DFT results

RbCl2 in I4/mmm by r²SCAN => hole eff. mass (directional harmonic avg.) 1.239 m_0